First-principles data

fluorinated (-111) surface of monoclinic HfO<sub>2</sub> with 18.3 F atoms per nm², surface Hf atom (bonded to 3 O and 4 F, and to P of the adsorbate; 2.1 Å below the adsorbate-free surface's top heavy atom) beside intact adsorbed PH3, areal coverage of 0.76 per square nanometer / PBEsol ΔSCF on r2SCAN+rVV10 geometries (remark: its lab check passed, but had no case like this; the surface is metastable, as it has a lower form; its calibration, in a metal, may not carry over; a bond of the surface opens; less sure for a transition metal in a compound) / core-level Hf 4f7/2 binding energy (from the vacuum level of the adsorbate-free surface, calibrated to one measured line): 24.17 eV